Calculated properties

Calculations on a neutral Ti vacancy (7-fold site) in Ti5Sn4 in P63/mcm (36-atom cell, Ti-rich) with PET-MAD-S 1.6 (machine-learned potential) yield a formation energy E_f of 1.34 eV.

With HSE06, we obtain for a film with its surfaces parallel to the (0001) planes of La2Pd6P (lanthanum palladium phosphide) (about 11 Å thick, orientation given in the ordered crystal's axes, with copper in place of the outermost palladium) (remark: doubtful: this k-mesh is coarse for a metal) a vacuum work function of 3.61 eV.

With PBEsol, we obtain for a (10-10)-oriented surface of Ru-Co-Ni compound RuCoNi2 in R-3m, no. 166 (film thickness 5.1 Å) a magnetization M of 0.77 Bohr magnetons per atom.

With vdW-DF-cx, we obtain for the neutral H interstitial (H(i)) in Ir-Al compound IrAl5 in I4/mcm, no. 140 (24-atom simulation cell) a density of states within about 0.4 eV of the Fermi energy of 0.271 states/eV per atom.

With PBEsol+DMFT, we obtain for the Ti-Fe-Rh compound Ti4Fe3Rh in P4/mmm, no. 123 a theoretical energy band gap of 0.00 eV.

With MS-PBEl, we obtain for the (001) surface of UTcC2 in Pnma (11.0 Å film) (remark: doubtful: it includes the strain energy of another functional's geometry) a surface energy of 2.71 J/m^2.

Calculations on MnZnF4 (manganese zinc fluoride) in Pnc2, no. 30 with PBEsol (remark: not the ground state) yield a maximum atom-resolved spin moment of 4.315 Bohr magnetons.

Calculations on TaMo4S10 (tantalum molybdenum sulfide) in Cm, no. 8 with rev-vdW-DF2 (remark: doubtful: it includes the strain energy of another functional's geometry) yield an E_form of -1.14 eV per atom.

With r²SCAN, we obtain for TiVO4 (titanium vanadium oxide) in I41md, no. 109 a unit-cell edge length a of 6.446 Å, a lattice constant c of 5.851 Å, a ρ_calc of 4.448 g cm⁻³, an average distance from each atom to its closest neighbor of 1.843 Å and a separation of the closest pair of atoms of 1.832 Å.

Calculations on a (101) film of LaPd4In2 (about 9 Å thick (on the ordered crystal's own axes), with Ga for the outermost In) with HSE06 yield a theoretical energy band gap of 0.00 eV.

With r²SCAN+SOC, we obtain for La replacing Sr (La(Sr)) in SrTi4O8 (strontium titanium oxide) in R-3m, no. 166 (1 of 4 replaced) a density of states within about 0.4 eV of the Fermi energy of 0.553 states/eV per atom.

With HSE06, we obtain for a (001)-oriented surface of Ni-Al compound Ni4Al in Imma, no. 74 (film thickness 5.9 Å) (remark: doubtful: the cells may be in different spin or electronic states, so their differences needn't come from the stated change) a vacuum work function of 4.02 eV.